DFT results

Formula & Space group & Case & Method & Remark & Result \\
\hline
gas-phase EI fragmentation Fe(C$_6$H$_6$) + e⁻ → [C$_6$H$_6$]⁺ + Fe + 2e⁻ & - & - & r2SCAN-D4//ωB97X-D3(BJ) & not checked against measurements & E$_{th}$ (thermochemical, 0 K) 10.23 eV \\
α-cristobalite SiO$_2$(101) with a single-silanol density of 4.9 nm⁻² & - & band of the O-H stretch of weakly hydrogen-bonded OH bonded to Si (the higher in wavenumber of 2 such; 2 modes per cell) at the reacting site after the step O-H* + HfBr4 → O-HfBr3* + HBr, 1.6 nm² cell & rev-vdW-DF2 & the product may have lower forms & d$_{avg}$ of the bonds involved in the stretching mode 0.975 Å \\
H interstitial in an amorphous Ga-Zn mixed oxide (Ga:Zn = 5:1 by moles of metal) & - & mean over sites & HISS & a learned potential made the glass; leaves out levels buried in the valence band, so may be too shallow & E$_{KS}$(H, occupied) − E$_C$ at charge state -1 -3.66 eV \\
F-terminated bixbyite Y$_2$O$_3$(111) (9.3 F nm⁻²) & - & surface Y atom (bonded to 4 O and 2 F; 0.9 Å below the surface's top heavy atom) & r2SCAN+rVV10 & one of several forms of this termination & distance from Y to its nearest bonded O neighbour 2.20 Å; longest Y–O bond 2.33 Å; distance from Y to its nearest bonded F neighbour 2.29 Å; longest Y–F bond 2.38 Å \\
indium gallium zinc oxide & R3m, no. 160 & substitutional W impurity at the In site (WIn) & DFT (r2SCAN) & the spin is unsure & unpaired-spin count for q = +3 0.0; unpaired-spin count for q = +2 1; unpaired-spin count for q = +1 2; local magnetic moment on the W atom in charge state +2, within its PAW sphere 0.84 μ_B; local magnetic moment on the W atom in charge state +1, within its PAW sphere 1.70 μ_B \\
Ru atom inserted into amorphous Ta$_3$N$_5$ & - & mean over cells' lowest sites & PBEsol on r2SCAN geometries & not checked against measurements; a learned potential made the glass; charge or spin leaves the guest in some cells & (2+/1+) level relative to the valence band maximum 1.00 eV; (1+/0) level relative to the valence band maximum 1.12 eV \\
amorphous SiO$_2$ (OH/Si = 1/6, modeled as Si$_{36}$O$_{75}$H$_6$) & - & reaction Si-O + H2 → Si-H + H-O of one molecule with one Si-O bond, at one 1.64 Å bond picked for a low transition state, with the attacked Si bonded to 4 O, and the leaving O to 2 Si at an angle of 120° to the bond, with the molecule beside it, before it reacts & r2SCAN+rVV10 & the glass is a bond-switching model & net atomic charge on the attacked Si (Bader) 3.26 e; Bader charge q(O) of the leaving atom -1.62 e; Bader charge of the molecule's attacking hydrogen -0.01 e; partial charge (Bader) on the transferred H 0.02 e \\
gaseous CoH & - & name: cobalt monohydride & B2GP-PLYP-D3(BJ)//ωB97X-D3(BJ) & not checked against measurements; spin-contaminated; an electronic state is unsure; a ground state's spin is unsure & adiabatic electron affinity 0.70 eV \\